When Au-197 Moessbauer spectrometry of AuMg2Sr2 (space group C2/c, no. 15) is calculated with r²SCAN, the quadrupole splitting (QS) at the Au site is -0.76 mm/s, the zz component of the Au electric-field-gradient tensor in its principal axis system is -6.82 ×10²¹ V/m² and the quadrupole asymmetry parameter for gold is 0.57. When the 197Au Mössbauer spectrum of La2AuGe (space group P21/m) is calculated with r²SCAN, the quadrupole splitting (QS) at the Au site is 3.11 mm/s, the zz component of the Au electric-field-gradient tensor in its principal axis system is 27.8 ×10²¹ V/m² and the quadrupole asymmetry parameter for gold is 0.58. When Ir-193 Moessbauer spectrometry of B4IrY (space group Cmmm, no. 65) is calculated with r²SCAN, the quadrupole splitting (QS) at the Ir site is 0.52 mm/s, the zz component of the Ir electric-field-gradient tensor in its principal axis system is 3.30 ×10²¹ V/m² and the quadrupole asymmetry parameter for iridium is 0.35. We ran r²SCAN on Au-197 Moessbauer spectrometry of AuPd14Y (space group P4/mmm, no. 123) and found that its quadrupole splitting (QS) at the Au site is 0.16 mm/s, its zz component of the Au electric-field-gradient tensor in its principal axis system is 1.51 ×10²¹ V/m² and its quadrupole asymmetry parameter for gold is 0.00. When Au-197 Moessbauer spectrometry of AuBaGaSr (space group Amm2, no. 38) is calculated with r²SCAN, the quadrupole splitting (QS) at the Au site is -3.35 mm/s, the zz component of the Au electric-field-gradient tensor in its principal axis system is -29.5 ×10²¹ V/m² and the quadrupole asymmetry parameter for gold is 0.67. When Ir-193 Moessbauer spectrometry of FeGe4Ir2 (space group C2/m, no. 12) is calculated with r²SCAN, the quadrupole splitting (QS) at the Ir site is 2.31 mm/s, the zz component of the Ir electric-field-gradient tensor in its principal axis system is 14.6 ×10²¹ V/m² and the quadrupole asymmetry parameter for iridium is 0.38. When Ir-193 Moessbauer spectrometry of AuCaGa2Ir (space group P4/nmm, no. 129) is calculated with r²SCAN, the quadrupole splitting (QS) at the Ir site is -0.87 mm/s, the zz component of the Ir electric-field-gradient tensor in its principal axis system is -5.65 ×10²¹ V/m² and the quadrupole asymmetry parameter for iridium is 0.00. We ran r²SCAN on Au-197 Moessbauer spectrometry of Ag3AuBa3 (space group C2/m, no. 12) and found that its quadrupole splitting (QS) at the Au site is 2.43 mm/s, its zz component of the Au electric-field-gradient tensor in its principal axis system is 22.8 ×10²¹ V/m² and its quadrupole asymmetry parameter for gold is 0.18. We ran r²SCAN on Au-197 Moessbauer spectrometry of Au2Ni2Zn3 (space group C2/m, no. 12) and found that its quadrupole splitting (QS) at the Au site is 0.92 mm/s, its zz component of the Au electric-field-gradient tensor in its principal axis system is 8.70 ×10²¹ V/m² and its quadrupole asymmetry parameter for gold is 0.01. We ran r²SCAN+rVV10 on Au-197 Moessbauer spectrometry of Au2K2Te4Th (space group C2/m, no. 12) and found that its quadrupole splitting (QS) at the Au site is 3.30 mm/s, its zz component of the Au electric-field-gradient tensor in its principal axis system is 30.9 ×10²¹ V/m² and its quadrupole asymmetry parameter for gold is 0.17. We ran r²SCAN on the 193Ir Mössbauer spectrum of PrIr2B2 (space group Fddd) and found that its quadrupole splitting (QS) at the Ir site is 3.49 mm/s, its zz component of the Ir electric-field-gradient tensor in its principal axis system is 21.6 ×10²¹ V/m² and its quadrupole asymmetry parameter for iridium is 0.54. When Ir-193 Moessbauer spectrometry of Ir2LaNiSc2Sn3 (space group Amm2, no. 38) is calculated with r²SCAN, the quadrupole splitting (QS) at the Ir site is 6.09 mm/s, the zz component of the Ir electric-field-gradient tensor in its principal axis system is 39.5 ×10²¹ V/m² and the quadrupole asymmetry parameter for iridium is 0.02. When Ir-193 Moessbauer spectrometry of CrIrP (space group Pnma, no. 62) is calculated with r²SCAN, the quadrupole splitting (QS) at the Ir site is -1.61 mm/s. When Ir-193 Moessbauer spectrometry of FeIrNiTa (space group Pmmm, no. 47) is calculated with r²SCAN, the quadrupole splitting (QS) at the Ir site is 0.97 mm/s, the zz component of the Ir electric-field-gradient tensor in its principal axis system is 6.00 ×10²¹ V/m² and the quadrupole asymmetry parameter for iridium is 0.56. When Ir-193 Moessbauer spectrometry of IrLa8Pt3Te4 (space group R-3m, no. 166) is calculated with r²SCAN+rVV10, the quadrupole splitting (QS) at the Ir site is -0.71 mm/s, the zz component of the Ir electric-field-gradient tensor in its principal axis system is -4.59 ×10²¹ V/m² and the quadrupole asymmetry parameter for iridium is 0.00. When Au-197 Moessbauer spectrometry of Au2Ca2Pb (space group P4/mbm, no. 127) is calculated with r²SCAN, the quadrupole splitting (QS) at the Au site is 2.55 mm/s, the zz component of the Au electric-field-gradient tensor in its principal axis system is 23.8 ×10²¹ V/m² and the quadrupole asymmetry parameter for gold is 0.27. When Ir-193 Moessbauer spectrometry of IrO5SrZn (space group C2/c, no. 15) is calculated with r²SCAN, the quadrupole splitting (QS) at the Ir site is 1.98 mm/s, the zz component of the Ir electric-field-gradient tensor in its principal axis system is 12.7 ×10²¹ V/m² and the quadrupole asymmetry parameter for iridium is 0.28. When Au-197 Moessbauer spectrometry of AlAuSr (space group P6_3/mmc, no. 194) is calculated with r²SCAN, the quadrupole splitting (QS) at the Au site is 2.89 mm/s, the zz component of the Au electric-field-gradient tensor in its principal axis system is 27.2 ×10²¹ V/m² and the quadrupole asymmetry parameter for gold is 0.00. We ran r²SCAN on Ir-193 Moessbauer spectrometry of IrO3Sr (space group C2/c, no. 15) and found that its quadrupole splitting (QS) at the Ir site is 1.12 mm/s, its zz component of the Ir electric-field-gradient tensor in its principal axis system is 7.19 ×10²¹ V/m² and its quadrupole asymmetry parameter for iridium is 0.19. We ran r²SCAN on the 197Au Mössbauer spectrum of Y3RhAu2Zn3 (space group P-62m) and found that its quadrupole splitting (QS) at the Au site is 1.16 mm/s, its zz component of the Au electric-field-gradient tensor in its principal axis system is 10.9 ×10²¹ V/m² and its quadrupole asymmetry parameter for gold is 0.00. We ran r²SCAN+rVV10 on the 193Ir Mössbauer spectrum of Ag2IrF8 (space group C2/m) and found that its quadrupole splitting (QS) at the Ir site is 3.91 mm/s, its zz component of the Ir electric-field-gradient tensor in its principal axis system is 25.0 ×10²¹ V/m² and its quadrupole asymmetry parameter for iridium is 0.29. We ran r²SCAN on Ir-193 Moessbauer spectrometry of IrLi2O4 (space group C2/m, no. 12) and found that its quadrupole splitting (QS) at the Ir site is -1.58 mm/s, its zz component of the Ir electric-field-gradient tensor in its principal axis system is -9.54 ×10²¹ V/m² and its quadrupole asymmetry parameter for iridium is 0.68. When Au-197 Moessbauer spectrometry of As2AuSb (space group R3m, no. 160) is calculated with r²SCAN, the quadrupole splitting (QS) at the Au site is -0.38 mm/s, the zz component of the Au electric-field-gradient tensor in its principal axis system is -3.56 ×10²¹ V/m² and the quadrupole asymmetry parameter for gold is 0.00. We ran r²SCAN on Au-197 Moessbauer spectrometry of AuF6Ni (space group C2/c, no. 15) and found that its quadrupole splitting (QS) at the Au site is -2.86 mm/s, its zz component of the Au electric-field-gradient tensor in its principal axis system is -26.9 ×10²¹ V/m² and its quadrupole asymmetry parameter for gold is 0.02. We ran r²SCAN on the 193Ir Mössbauer spectrum of LiIr(SO4)2 (space group C2/m) and found that its quadrupole splitting (QS) at the Ir site is 0.90 mm/s, its zz component of the Ir electric-field-gradient tensor in its principal axis system is 5.29 ×10²¹ V/m² and its quadrupole asymmetry parameter for iridium is 0.82. We ran r²SCAN on Au-197 Moessbauer spectrometry of Au2MgNb (space group P4/mmm, no. 123) and found that its quadrupole splitting (QS) at the Au site is -0.24 mm/s, its zz component of the Au electric-field-gradient tensor in its principal axis system is -2.25 ×10²¹ V/m² and its quadrupole asymmetry parameter for gold is 0.00. We ran r²SCAN on the 193Ir Mössbauer spectrum of Fe6CoIr (space group P4/mmm) and found that its quadrupole splitting (QS) at the Ir site is -0.13 mm/s, its zz component of the Ir electric-field-gradient tensor in its principal axis system is -0.84 ×10²¹ V/m² and its quadrupole asymmetry parameter for iridium is 0.00. We ran r²SCAN on the 197Au Mössbauer spectrum of Ca2PdAuAl4 (space group Amm2) and found that its quadrupole splitting (QS) at the Au site is -1.39 mm/s, its zz component of the Au electric-field-gradient tensor in its principal axis system is -12.5 ×10²¹ V/m² and its quadrupole asymmetry parameter for gold is 0.52. When Au-197 Moessbauer spectrometry of AuBaGa2 (space group Cmcm, no. 63) is calculated with r²SCAN, the quadrupole splitting (QS) at the Au site is 1.64 mm/s, the zz component of the Au electric-field-gradient tensor in its principal axis system is 13.5 ×10²¹ V/m² and the quadrupole asymmetry parameter for gold is 0.97. We ran r²SCAN on Ir-193 Moessbauer spectrometry of Ga3IrLa8 (space group P6_3mc, no. 186) and found that its quadrupole splitting (QS) at the Ir site is 3.67 mm/s, its zz component of the Ir electric-field-gradient tensor in its principal axis system is 23.8 ×10²¹ V/m² and its quadrupole asymmetry parameter for iridium is 0.00. When Ir-193 Moessbauer spectrometry of Fe3IrP2 (space group Pmc2_1, no. 26) is calculated with r²SCAN, the quadrupole splitting (QS) at the Ir site is 2.00 mm/s, the zz component of the Ir electric-field-gradient tensor in its principal axis system is 12.8 ×10²¹ V/m² and the quadrupole asymmetry parameter for iridium is 0.25. When Au-197 Moessbauer spectrometry of Au2O7Te2 (space group Pba2, no. 32) is calculated with r²SCAN+rVV10, the quadrupole splitting (QS) at the Au site is -0.62 mm/s, the zz component of the Au electric-field-gradient tensor in its principal axis system is -5.57 ×10²¹ V/m² and the quadrupole asymmetry parameter for gold is 0.54.